When HfC (phase not stated) is measured, the mean surface energy is 1.825 J/m² (1773 K, multiphase equilibrium).
Q: What does PBE give for the (001) surface of rock-salt HfC in Fm-3m (18.6 Å film)?
A: The surface energy σ is 1.7 J/m².

Q: What does PBEsol give for the (100) surface of CuIn2PS2 in I-4m2 (4.0 Å film)?
A: The surface energy σ is 0.5 J/m².

Q: What does PBEsol give for the (11-20) surface of Cd5S4Se in R3m (6.2 Å film)?
A: The surface energy σ is 0.4 J/m².

Task: estimate the AM05 result for the (11-20) surface of Ta2AsP in P-6m2 (6.6 Å film) (remark: doubtful: it includes the strain energy of another functional's geometry).
Answer: surface energy σ 2.5 J/m²

Task: estimate the PBEsol result for the (10-10) surface of ZrS in P63/mmc (11.6 Å film).
Answer: surface energy σ 1.3 J/m²

Q: What does PBEsol give for the (10-11) surface of BaCd2Sb2 in P-3m1 (11.0 Å film)?
A: The surface energy σ is 0.3 J/m².

Task: estimate the MS2 result for the (110) surface of SnS2 in I-42d (11.7 Å film) (remark: doubtful: it includes the strain energy of another functional's geometry).
Answer: surface energy σ 0.6 J/m²

Task: estimate the PBEsol result for the (101) surface of CrCo2 in I4/mmm (9.5 Å film) (remark: doubtful).
Answer: surface energy σ 3.3 J/m²

In the lab, ZrO2 (tetragonal, P42/nmc) shows a mean surface energy of 0.9 J/m² (powder, nanostructure, surface enthalpy, nanocrystalline, area from XRD crystallite size, oxide melt solution calorimetry).
Task: estimate the PBEsol result for the (100) surface of t-ZrO2 (5.4 Å film) (remark: doubtful: it includes the strain energy of another functional's geometry).
Answer: surface energy σ 1.8 J/m²

Task: estimate the PBEsol result for the (11-20) surface of 15R-ZnS (5.7 Å film).
Answer: surface energy σ 0.5 J/m²

Task: estimate the PBE+D3 result for the (110) surface of rock-salt InN in Fm-3m (8.2 Å film) (remark: doubtful: it includes the strain energy of another functional's geometry).
Answer: surface energy σ 1.9 J/m²

Task: estimate the PBEsol result for the (111) surface of antifluorite Ca2Si (12.4 Å film) (remark: doubtful: it includes the strain energy of another functional's geometry).
Answer: surface energy σ 0.6 J/m²

Task: estimate the LDA result for the (11-20) surface of AuAg3 in R-3m (8.6 Å film) (remark: doubtful: it includes the strain energy of another functional's geometry).
Answer: surface energy σ 1.6 J/m²

Measurements on Co (Fm-3m) find a mean surface energy of 2.282 J/m² (high temperature, near melting point).
Q: What does EAM (force field) give for the (111) surface of face-centered cubic Co (10.2 Å film)?
A: The surface energy σ is 2.3 J/m².

Task: estimate the PBE result for the (100) surface of Nb2Mo3 in C2/m (13.1 Å film).
Answer: surface energy σ 2.9 J/m²

Q: What does PBEsol give for the (010) surface of Mg3Se2S in Cmc21 (3.6 Å film)?
A: The surface energy σ is 0.4 J/m².